GFN1-xTB (tight binding) gives GeSi2 (space group C2/m) (+3% biaxial strain in the (001) plane) an E_strained − E_unstrained of 16.77 meV per atom and an average in-plane stress (tensile positive) of 3.776 GPa. revTPSS predicts that pyrite-type gold diantimonide has a density of electronic states g(E) within roughly 0.4 eV on either side of the Fermi level of 0.405 states/eV per atom. DFT-PBE gives Cs3RbPt2Cl12 (space group P-4m2) (+2.25% shear strain between [001] and [100]) an E_strained − E_unstrained of 0.276 meV per atom and a shear stress σs of 0.122 GPa. DFT-PBE predicts that Li2CoNiO4 (space group P-3m1) has an E_form of -1.36 eV per atom.